Calculated properties

Co(0001) (clean surface), surface Co atom (bonded to 9 Co, and to Al of the adsorbate; level with the adsorbate-free surface's top heavy atom; one of 3 alike) beside the adsorbed product of the step AlMe3 → AlMe2* + Me*, surface concentration Γ = 1.19 nm⁻² | RPBE ΔSCF on r2SCAN+rVV10 geometries (remark: its lab check passed, but had no case like this; the product may have lower forms; about the mean of a spin-split line) | Co 2p3/2 binding energy shift relative to the substrate peak -0.13 eV
bare Cu(111), Co atom (in C4CoO4; bonded to 4 C, and to 3 Cu of the surface; one of 2 alike) of reacted Co2(CO)8 (split into 2 × C4CoO4 (on Cu)), coverage 1.14 per nm² | r2SCAN ΔSCF on r2SCAN+rVV10 geometries (remark: not checked against measurements; other products may be lower; less sure for a transition metal in a compound) | vacuum-referenced Co 2p3/2 binding-energy shift (work function of the adsorbate-free surface added) vs. gas-phase Co$_2$(CO)$_8$ (Co bonded to 5 C and Co) -2.59 eV | Co 2p3/2 core-level shift in the initial-state approximation (referenced to Co bonded to 5 C and Co in gas-phase Co$_2$(CO)$_8$, with the pre-adsorption work function added) -0.42 eV | final-state contribution ΔE$_{final}$ to the Co 2p3/2 BE shift from Co bonded to 5 C and Co in gaseous Co$_2$(CO)$_8$ (vacuum-referenced by adding the adsorbate-free surface's work function) -2.17 eV
CoSi$_2$(111) (bare, Si-Co-Si termination), surface Co atom (bonded to 7 Si, and to I of the adsorbate; 0.5 Å below the adsorbate-free surface's top heavy atom; one of 2 alike) beside intact adsorbed HfI4, surface concentration Γ = 0.91 nm⁻² | RPBE ΔSCF on r2SCAN+rVV10 geometries (remark: its lab check passed, but had no case like this; at best metastable, as a reacted form is lower) | Co 2p3/2 binding energy shift relative to the substrate peak -0.25 eV
W(110) (clean surface), Co atom (in C5H5Co; bonded to 5 C, and to 4 W of the surface) of the adsorbed product of the step CoCp2 → Co(C5H5)* + C5H5*, surface concentration Γ = 0.88 nm⁻² | r2SCAN ΔSCF on r2SCAN+rVV10 geometries (remark: not checked against measurements; the product may have lower forms; less sure for a transition metal in a compound) | core-level Co 2p3/2 binding-energy shift (relative to Co bonded to 7 C in gaseous CoCp(CO)2, after adding the adsorbate-free surface's work function) -2.88 eV | initial-state part of the Co 2p3/2 shift (relative to Co bonded to 7 C in gaseous CoCp(CO)2, after adding the adsorbate-free surface's work function) 0.33 eV | final-state (screening) part of the Co 2p3/2 shift (relative to Co bonded to 7 C in gaseous CoCp(CO)2, after adding the adsorbate-free surface's work function) -3.21 eV
α-cristobalite SiO$_2$(101) surface with 4.9 single silanol groups per nm², Co atom (in CoHS; bonded to S, and to 2 O of the surface) of the adsorbed product of the step O-Co(C5H5)* + H2S → O-Co(SH)* + CpH (earlier: CoCp2 binds at O-H and loses Cp as CpH), surface concentration Γ = 0.61 nm⁻² | PBEsol ΔSCF on r2SCAN+rVV10 geometries (remark: not checked against measurements; the product may have lower forms; less sure, as electrons probably drifted into a level that the hole pulls down; about the mean of a spin-split line; functionals disagree widely; less sure for a transition metal in a compound) | core-level cobalt 2p3/2 binding-energy shift relative to Co bonded to 7 C in gaseous CoCp(CO)2 -0.11 eV